Calculations on N on O's site next to Si on Hf's site in monoclinic HfO2 (P21/c) (charge 0, spin 1/2, on the O site with 4 Hf at a mean 2.20 Å, about C1 symmetry, nucleus: O with 3 Hf at 2.03 to 2.11 Å, 2.62 Å from the atom with the most spin) with r²SCAN on HSE06 geometries (remark: this charge is never the stable one) yield a quadrupolar coupling constant χ of oxygen-17 of -1.24 MHz and a site spin magnetisation (Voronoi-cell integration) of 0.011 electrons.
Calculations on interstitial Au in alpha-quartz SiO2 (P3221) (charge +2, spin 1/2, about C2 symmetry, nucleus: O with 2 Si at 1.64 to 1.66 Å, 2.47 Å from the atom with the most spin, mean of 2 alike) with r²SCAN on HSE06 geometries (remark: the sign means little, as η is near 1) yield a quadrupolar coupling constant χ of oxygen-17 of -4.49 MHz.